Calculated properties

Formula; System; Method; Remark; Result
clean RuAl(110) surface; "C atom (bonded to H, 2 C and Mg; one of 2 alike) of intact adsorbed MgCp2, coverage 1.00 per nm²"; r²SCAN ΔSCF on r²SCAN+rVV10 geometries; "its lab check passed, but had no case like this; partly dissociated, with a bond stretched by over 18%; at best metastable, as a reacted form is lower"; core-level C 1s binding energy (from the Fermi level, calibrated to one measured line) 284.15 eV
the aqueous equilibrium [Mo(OH)4(H2O)2] + C2H2O4 ⇌ [Mo(C2O4)(OH)2(H2O)2] + 2 H2O; ligand, in any protonation state: oxalate; r²SCAN-D4/SMD//B3LYP-D4 with 12 explicit outer waters; not checked against measurements, and ωB97M-V/SMD's mean absolute error on binding constants is 2.5 log units; log10 of the equilibrium constant at 25 °C 10.6